{"compound": "orthorhombic BaCa2WN4", "space_group": "#61", "method": "r²SCAN", "m_h* along c [m_e]": 6.2, "hole effective mass along the b axis [m_e]": 7.1, "hole effective mass along the a axis [m_e]": 7.5}
{"compound": "Ba2TbReO6", "space_group": "Fm-3m", "method": "HSE", "remark": "4f levels left out", "theoretical energy gap [eV]": 0.73}
{"compound": "tetragonal zinc diarsenide", "space_group": "#98", "measured": "ZnAs2 (P21/c): density 5.08 g/cm³", "method": "r²SCAN", "E_above_hull [meV per atom]": 82, "cohesive energy per atom [eV atom⁻¹]": 2.55, "volumetric mass density [g/cm³]": 5.55}
{"compound": "monoclinic Sc3CoAl", "space_group": "#12", "method": "r²SCAN", "minimum cobalt–aluminum bond distance d_min [angstrom]": 2.55, "minimum scandium–cobalt bond distance d_min [angstrom]": 2.59}
{"compound": "orthorhombic ordered LaIn0.5Ga1.5", "space_group": "#69", "method": "r²SCAN", "V_zz at the In nucleus [×10²¹ V/m²]": -2.38, "EFG asymmetry parameter η at the In site": 0.13, "absolute value of eQV_zz/h at the indium nucleus [MHz]": 44.3, "highest-frequency In NQR line [MHz]": 7.38}
{"compound": "tetragonal BaRh2In2", "space_group": "#139", "method": "r²SCAN", "position of the reflectivity dip [nm]": 600, "dip reflectivity R_dip [%]": 49}
{"compound": "tetragonal Sr2TiPd4Sb3", "space_group": "#115", "method": "r²SCAN", "V_zz at the Sr nucleus [×10²¹ V/m²]": -1.77, "EFG asymmetry parameter η at the Sr site": 0.51, "absolute value of eQV_zz/h at the strontium nucleus [MHz]": 13.1, "highest-frequency Sr NQR line [MHz]": 2.13, "V_zz at the Ti nucleus [×10²¹ V/m²]": 0.06, "EFG asymmetry parameter η at the Ti site": 0.00}
{"compound": "orthorhombic Cs2LiNbSe4", "space_group": "#70", "method": "r²SCAN+rVV10", "absolute value of eQV_zz/h at the lithium nucleus [MHz]": 0.045, "highest-frequency Li NQR line [MHz]": 0.023, "V_zz at the Nb nucleus [×10²¹ V/m²]": 1.20, "EFG asymmetry parameter η at the Nb site": 0.85, "absolute value of eQV_zz/h at the niobium nucleus [MHz]": 9.27, "highest-frequency Nb NQR line [MHz]": 1.45}